- Nb$_6$ZnIn (space group Cmmm, #65): r2SCAN (remark: metallic, and in good metals electrons carry most of the heat) K/μ 2.73, longitudinal acoustic velocity 5.33 km/s, shear sound velocity 2.65 km/s, v$_m$ 2.97 km/s, Debye temperature 338 K, minimum phonon thermal conductivity 0.87 W/m-K
- Rb$_3$NaV$_2$O$_7$ (space group C2/m, #12): r2SCAN C$_{11}$ 67.5 GPa, C$_{12}$ 21.4 GPa, C$_{13}$ 23.0 GPa, C$_{22}$ 82.2 GPa, C$_{23}$ 16.5 GPa, C$_{33}$ 61.3 GPa
- Na$_2$TlSnBr$_6$ (space group R3, #146): r2SCAN+rVV10 electron DOS mass m$_{de}$ 7.2 m_0, effective conduction band density of states (300 K) 4.8e+20 per cm³, ΔE to next CB (same spin) 2.93 eV, hole effective mass 3.2 m_0, m$_h$* (DOS) 2.5 m_0, valence band effective density of states N$_v$ at room temperature 1e+20 per cm³
- Mg$_4$NiO$_5$ (space group C2/m, #12): r2SCAN+U C$_{46}$ 11.1 GPa
- Ca2MgZn3Sn4 (space group P-4m2): r2SCAN σ$_{abs}$/V for a small spherical nanoparticle in water at λ = 400–700 nm 9.6 μm²/μm³, σ$_{abs}$/V for a small spherical nanoparticle in water at λ = 700–1350 nm 6.0 μm²/μm³
- BaSrGa$_4$ (space group P6/mmm, #191): r2SCAN reflectance at a wavelength of 450 nm 41 %, reflectance at a wavelength of 550 nm 24 %, reflectance at a wavelength of 633 nm 51 %, reflectance at a wavelength of 650 nm 51 %
- HfFeCo$_4$ (space group F$\bar{4}$3m, #216): r2SCAN Co–Co nearest-neighbor distance 2.37 Å, distance between the nearest iron and cobalt atoms 2.78 Å, distance between the nearest hafnium and cobalt atoms 2.78 Å
- Mn4NiAuN2 (space group P-6m2): r2SCAN with spin–orbit coupling anisotropy constant K 1.92 MJ/m³, anisotropy energy E$_{ani}$ 0.28 meV per magnetic atom
- Tl3SBr (space group C2/m): r2SCAN+rVV10 VB1–VB2 splitting 0.28 eV
- NaIn2PaTe4 (space group P2/m): r2SCAN+rVV10 distance between the nearest protactinium and tellurium atoms 3.04 Å, distance between the nearest indium and tellurium atoms 3.14 Å, distance between the nearest sodium and tellurium atoms 3.21 Å
- trigonal IrAsCl₂ (space group No. 156): r2SCAN shifted to the HSE06 gap with spin–orbit coupling n(E ⊥ c) at 589 nm 2.79, RI at 589 nm (along c) 2.56
- Na$_2$HAsO$_4$ (space group P2$_1$, #4): r2SCAN H 1s PDOS per atom integrated over occupied states 0.4, band center ε_1s − E$_{VBM}$ of occupied H states -6.43 eV, As 4s PDOS per atom integrated over occupied states 0.5, band center ε_4s − E$_{VBM}$ of occupied As states -7.85 eV, As 4p PDOS per atom integrated over occupied states 1.2, band center ε_4p − E$_{VBM}$ of occupied As states -3.99 eV